[a mean-field microkinetic model on r²SCAN+rVV10//rev-vdW-DF2 (worse than guessing on published processes)] thermal atomic layer deposition of Ir on Ir(111) from Ir(CH2CHCH2)3 and H2O, with Ir(CH2CHCH2)3 dosed first, doses: 10 Pa for 2 s then 100 Pa for 10 s, with 5 s purges (remark: this model missed its lab check; the precursor already loosens a ligand as it lands; the model has no sink for the precursor's carbon, so any that stays limits growth; no growth of Ir, with solid C favoured; that may be false, as this functional puts deposition too far uphill): net number of Ir atoms deposited per unit area per cycle at 200 °C = 0.018 atoms/nm²